Simulation summary

CrVO2F6 in No. 8 by HSE06 => calculated band gap Eg 3.86 eV